| Compound | Symmetry | Case | Theory | Calculated band gap once filled with H [eV] |
|---|---|---|---|---|
| intermetallic NpNi₄Zn | F-43m | element: H | r²SCAN | 0.00 |
| titanium rhodium silicide (TiRhSi) | Pnma | - | r²SCAN | 0.00 |
| intermetallic NpNi₄Hg | F-43m | element: H | r²SCAN | 0.00 |
| intermetallic CaNiAl₂ | Cmcm | element: H | r²SCAN | 0.00 |